Computed values

1. clean Cu(111) surface, reaction Hf(NMe2)4 → C8H23HfN4* + H* (by C-H scission; Hf(NMe2)4 = tetrakis(dimethylamido)hafnium) at a full inhibitor layer of 1,3-dimethylimidazol-2-ylidene (bound by IMe → C5H7N2* + ½ H2; 3.4 per nm²), less one molecule per cell,, in-plane cell area 1.48 nm²: rev-vdW-DF2//r²SCAN+rVV10 (remark: not checked against measurements; from a constrained structure, not a true saddle; its electronic state is in doubt; the inhibitors move aside, over an unknown barrier) transition-state energy (relative to the separated reactants) 0.81 eV, activation barrier (from the adsorbed state) 1.65 eV
2. gaseous TiCl, name: titanium monochloride: ωB97M-V//ωB97X-D3(BJ) Ti 4s share of the orbital emptied by vertical ionization 74 %, Ti 3d share of the orbital emptied by vertical ionization 20 %, share of the orbital emptied by vertical ionization that lies outside the free atoms' occupied shells 6 %, root-mean-square radius of the orbital emptied by vertical ionization 1.9 Å
3. bare NiAl(110) surface, Cl atom (bonded to Mo, and to Al of the surface; one of 2 alike) of intact adsorbed MoO2Cl2, surface concentration Γ = 1.08 nm⁻²: RPBE ΔSCF on r²SCAN+rVV10 geometries (remark: not checked against measurements) core-level Cl 2p3/2 binding-energy shift (relative to Cl bonded to Mo in gaseous MoO2Cl2, after adding the adsorbate-free surface's work function) -3.28 eV
4. CoCp(CO)2 adsorbed on amorphous Si3N4 with 4.3 NH2 and 4.3 NH per nm², coverage 0.86 per nm², intact: ωB97M-V//r²SCAN+rVV10 (remark: not checked against measurements; one small patch, and a learned potential made the glass; the surface is metastable, as it has a lower form) adsorption energy (negative if bound) -0.77 eV
5. dissociative electron attachment to gas-phase LuI₂ yielding I⁻ and LuI: ωB97M-V//ωB97X-D3(BJ) (remark: not checked against measurements) thermochemical threshold energy at 0 K -0.02 eV
6. single gas-phase pair of neutral Cl and Re atoms, different orbitals for different spins, lowest state found: scalar-relativistic CCSD(T) (remark: unlike r2SCAN's) net number of unpaired spins (1.4 Å apart) 0.00
7. fluorinated β-Ga₂O₃(010), θ(F) = 11.6 nm⁻², reaction GaI3* → Ga vacancy + GaI3(g) at a top Ga atom (originally bonded to 3 F and 2 O), 1.37 nm² slab cell: HSE06-D3(BJ)//r²SCAN+rVV10 (remark: not checked against measurements; a state may be metastable; the surface is metastable, as it has a lower form) desorption energy of the etch product 3.66 eV
8. BH₃* dissociation to BH₂* + H* at the (111) surface of molybdenum: rev-vdW-DF2 (remark: not checked against measurements) reaction energy (each species adsorbed separately) -0.24 eV
9. a-SiO₂ slab with 4.1 surface OH per nm², reaction [C2H3O2]* + Mo(PhEt)2 → [C2H3O2]Mo(PhEt)* + PhEt (Mo(PhEt)2 = bis(ethylbenzene)molybdenum) at a full inhibitor layer of acetic acid (bound by AcOH + OH* → C2H3O2* + H2O; 3.4 per nm²), in-plane cell area 1.45 nm²: r²SCAN+rVV10 (remark: not checked against measurements; one patch of a glass that a learned potential made; the slab has a lower form) reaction energy (from the separated reactants to the adsorbed products) 0.50 eV
10. hafnium zirconium oxide (HfZrO₄) (space group P2₁), Cr substituting for Zr (Cr_Zr), atomically ordered alloy: hybrid DFT (HSE06) (remark: this method missed its lab check on levels) emission width at 300 K (electron capture at charge 0) 0.79 eV
11. a-HfO₂ slab with 6.7 surface OH per nm², reaction O-[C3H9Si]* + Hf(NEtMe)4 → O-Hf(NEtMe)3* + [C3H9Si]NEtMe (Hf(NEtMe)4 = tetrakis(ethylmethylamido)hafnium) at a full inhibitor layer of (dimethylamino)trimethylsilane (bound by SiMe3(NMe2) + H* → SiC3H9* + C2H7N; 2.5 per nm²), less one molecule per cell,, 10 Pa gas pressure, 1.19 nm² cell: transition-state theory on HSE06-D3(BJ)//r²SCAN+rVV10 (remark: not checked against measurements; crowded by its periodic images; one patch of a glass that a learned potential made; other bonds change too; with estimated vibrations) log10 of the net rate per site in s⁻¹, ignoring competing reactions (150 °C) -11.0, log10 of the net rate per site in s⁻¹, ignoring competing reactions (250 °C) -10.5, log10 of the net rate per site in s⁻¹, ignoring competing reactions (350 °C) -10.2
12. nucleophilic cleavage of the Ge–H bond in GeH₂(GeH₃)–H (a cluster model for Ge) by the F⁻ anion in aqueous media, 3 more waters included explicitly, 1 mol dm⁻³ etchant, proceeds directly with no adduct: ωB97M-V/C-PCM//B3LYP-D4 (remark: this method missed its lab check; ωB97M-V's barriers for Ge and SiGe are far above those from measured etch rates) Gibbs energy barrier at 25 °C (largest rise from the reactants or any minimum reached first) 174.5 kJ/mol, log10 of the Eyring rate per bond in s⁻¹ (25 °C, 1 mol/L of etchant) -17.8
13. gas-phase reaction e + TaF₃(NH₂) → NH₂⁺ + TaF₃ + 2e: B2GP-PLYP-D3(BJ)//ωB97X-D3(BJ) (remark: not checked against measurements) thermochemical threshold energy at 0 K 14.80 eV
14. one Co interstitial in organosilicate glass (SiCOH) with one CH3 per Si, q = +2, average of the lowest-energy sites of the cells: DFT (r2SCAN) (remark: this method missed its lab check; the glass is a bond-switching model) distance from Co to its nearest atom 2.01 Å
15. Sn vacancy (V_Sn) in a free-standing puckered SnS monolayer: r²SCAN+rVV10 (remark: an unsure charge correction; such values missed their lab check) transition level above valence band (+2/0) -0.15 eV, transition level below conduction band (+2/0) 2.02 eV, transition level relative to the vacuum level (+2/0) -5.11 eV
16. 2H-WS₂, Sb substituting for S (Sb_S), optimal growth conditions for doping, Sb at 0 eV and S at -1.37 eV on a chemical-potential scale where the pure elements are 0: r²SCAN+rVV10 with HSE06 band edges + a hydrogenic model with r²SCAN's band mass (remark: not converged with the cell's size; not checked against measurements) formation energy with Fermi level at valence band top (charge 0) 1.69 eV